DFT results

Compound & Case & Theory & Shortest O-H···F hydrogen bond length, from adsorbate H to acceptor F [Å] & Maximum change in C–O bond length upon adsorption [Å] & Maximum change in O–H bond length upon adsorption [Å] & Largest change in C-C bond length on adsorption [Å] \\
\hline
acetic acid adsorbed on α-cristobalite SiO2(101) with 4.9 F per nm² & adsorbed without dissociation, 0.61/nm² & r2SCAN+rVV10 & 2.00 & -0.014 & 0.003 & -0.003 \\